Calculations on a Zn atom (bonded to 4 O at 1.94 to 2.01 Å) (the lower in coupling of 2 such) in a-Ga-Zn-O (cation ratio Ga:Zn = 1:5) (defect-free quenched configuration #5) with DFT (r2SCAN) (remark: such values missed their lab check; a learned potential made the glass) yield a QCC C_Q for Zn-67 of 7.2 MHz and a quadrupole asymmetry parameter η of 0.82. Calculations on a Zn atom (bonded to 4 O; 3.34 Å from the defect) at an O vacancy holding two H (charge +2; as one H on metal and a hydroxyl; the missing O was bonded to 1 In, 1 Ga and 1 Zn; nearest metals Zn at 1.9 Å, Ga at 2.1 Å, In at 2.9 Å, Ga at 3.3 Å and Ga at 3.3 Å) in amorphous In-Ga-Zn oxide (In:Ga:Zn = 1:2:1) with LAK on r²SCAN geometries (remark: such values missed their lab check; a learned potential made the glass) yield a QCC C_Q for Zn-67 of -30.5 MHz. With DFT (r2SCAN), we obtain for a Zn atom (bonded to 4 O; 3.95 Å from the defect) at an O vacancy holding two H (charge +2; as one H on metal and a hydroxyl; the missing O was bonded to 2 In and 2 Zn; nearest metals Zn at 2.2 Å, In at 2.2 Å, Zn at 2.3 Å, In at 2.6 Å and In at 2.9 Å) in a-In-Zn-O (cation ratio In:Zn = 2:1) (remark: such values missed their lab check; a learned potential made the glass; includes a lasting rearrangement of the glass) a QCC C_Q for Zn-67 of 18.9 MHz and a quadrupole asymmetry parameter η of 0.79. With DFT (r2SCAN), we obtain for a Zn atom (bonded to 4 O; 3.35 Å from the defect) at an O vacancy holding one H (charge -1; as H on metal; the missing O was bonded to 2 Ga and 1 Zn; nearest metals Zn at 1.8 Å, Ga at 1.9 Å, Ga at 2.1 Å, Zn at 2.7 Å and Ga at 3.4 Å) in amorphous Ga-Zn oxide (Ga:Zn = 1:2) (remark: such values missed their lab check; a learned potential made the glass; metals trap two of the electrons, and in HSE06 such forms are almost never as stable as charge +1) a QCC C_Q for Zn-67 of -15.3 MHz and a quadrupole asymmetry parameter η of 0.52. With HSE06 on r²SCAN geometries, we obtain for a Zn atom (bonded to 4 O; 3.74 Å from the defect) (the higher in coupling of 2 such) at interstitial H (charge -1; as a hydroxyl; nearest metals Zn at 2.5 Å, Zn at 2.6 Å, Ga at 2.7 Å, In at 2.7 Å and In at 2.8 Å) in In-Ga-Zn oxide (amorphous, 5:1:6 metal atomic ratio) (remark: such values missed their lab check; a learned potential made the glass; it may ionize in a larger cell; metals trap two of the electrons, and in HSE06 such forms are almost never as stable as charge +1; includes a lasting rearrangement of the glass) a QCC C_Q for Zn-67 of 28.5 MHz. Calculations on a Zn atom (bonded to 5 O; to 4 O without the defect; 3.12 Å from the defect) at an O vacancy with one H 4.6 Å away (charge -1; as H on metal; the missing O was bonded to 3 In and 1 Zn; the metals nearest to the vacant site are In at 1.7 Å, In at 2.3 Å, In at 2.5 Å, In at 2.5 Å and Zn at 3.5 Å) in a-In-Zn-O (cation ratio In:Zn = 1:1) with LAK on r²SCAN geometries (remark: such values missed their lab check; a learned potential made the glass; it may ionize in a larger cell; metals trap two of the electrons, and in HSE06 such forms are almost never as stable as charge +1) yield a QCC C_Q for Zn-67 of -18.8 MHz. Calculations on a Zn atom (bonded to 4 O; 3.74 Å from the defect) at an O vacancy (charge +2; the missing O was bonded to 1 In and 3 Ga; nearest metals Ga at 2.1 Å, Ga at 2.2 Å, Ga at 2.3 Å, In at 2.5 Å and Ga at 3.1 Å) in In-Ga-Zn oxide (amorphous, 1:4:1 metal atomic ratio) with DFT (r2SCAN) (remark: such values missed their lab check; a learned potential made the glass; includes a lasting rearrangement of the glass) yield a QCC C_Q for Zn-67 of 21.5 MHz and a quadrupole asymmetry parameter η of 0.77. With DFT (r2SCAN), we obtain for a Zn atom (bonded to 4 O and 1 H; to 5 O without the defect; 2.11 Å from the defect) at an O vacancy holding one H (charge -1; as H on metal; the missing O was bonded to 2 In, 1 Ga and 1 Zn; nearest metals Ga at 1.9 Å, Zn at 2.1 Å, In at 2.2 Å, In at 2.4 Å and In at 3.6 Å) in In-Ga-Zn oxide (amorphous, 3:2:1 metal atomic ratio) (remark: such values missed their lab check; a learned potential made the glass; it may ionize in a larger cell; metals trap two of the electrons, and in HSE06 such forms are almost never as stable as charge +1) a QCC C_Q for Zn-67 of 18.8 MHz and a quadrupole asymmetry parameter η of 0.75. Calculations on a Zn atom (with a share of the trapped electrons; neighbours O at 1.85 and 2.33 Å; nearest metal Ga at 2.40 Å; 2.17 Å from the defect) at an O vacancy holding one H (charge -1; as H on metal; the missing O was bonded to 2 Ga and 1 Zn; nearest metals Ga at 1.7 Å, Ga at 2.0 Å, Zn at 2.2 Å, Ga at 3.6 Å and Ga at 3.6 Å) in a-Ga-Zn-O (cation ratio Ga:Zn = 1:1) with HSE06 on r²SCAN geometries (remark: such values missed their lab check; a learned potential made the glass; metals trap two of the electrons) yield a QCC C_Q for Zn-67 of -56.6 MHz and a quadrupole asymmetry parameter η of 0.39. Calculations on a Zn atom (bonded to 4 O; 3.79 Å from the defect) at an O vacancy (charge +2; the missing O was bonded to 1 In and 3 Zn; nearest metals Zn at 2.2 Å, Zn at 2.2 Å, Zn at 2.3 Å, In at 2.4 Å and Zn at 3.0 Å) in amorphous In-Ga-Zn oxide (In:Ga:Zn = 1:3:6) with DFT (r2SCAN) (remark: such values missed their lab check; a learned potential made the glass; includes a lasting rearrangement of the glass) yield a QCC C_Q for Zn-67 of 25.2 MHz and a quadrupole asymmetry parameter η of 0.58. Calculations on a Zn atom (with a share of the trapped electrons; neighbours O at 2.07, 2.12 and 2.15 Å; nearest metal Ga at 2.34 Å; 3.4 Å from the defect) at interstitial H (charge -1; as a hydroxyl; nearest metals Ga at 2.3 Å, Zn at 2.5 Å, Ga at 2.5 Å, Ga at 2.8 Å and Zn at 3.0 Å) in In-Ga-Zn oxide (amorphous, 1:1:2 metal atomic ratio) with LAK on r²SCAN geometries (remark: such values missed their lab check; a learned potential made the glass; metals trap two of the electrons, and in HSE06 such forms are almost never as stable as charge +1; includes a lasting rearrangement of the glass; the sign means little, as η is near 1) yield a QCC C_Q for Zn-67 of 28.6 MHz and a quadrupole asymmetry parameter η of 0.87. Calculations on a Zn atom (with a share of the trapped electrons; neighbours O at 2.06, 2.16, 2.17 and 2.26 Å; nearest metal Ga at 2.60 Å; 1.94 Å from the defect) at an O vacancy holding one H (charge -1; as H on metal; the missing O was bonded to 2 Ga and 1 Zn; nearest metals Ga at 1.4 Å, Zn at 1.9 Å, Ga at 2.3 Å, Ga at 3.0 Å and Zn at 3.4 Å) in amorphous InGaZnO4 with HSE06 on r²SCAN geometries (remark: such values missed their lab check; a learned potential made the glass; it may ionize in a larger cell; metals trap two of the electrons, and in HSE06 such forms are almost never as stable as charge +1) yield a QCC C_Q for Zn-67 of -15.7 MHz and a quadrupole asymmetry parameter η of 0.68.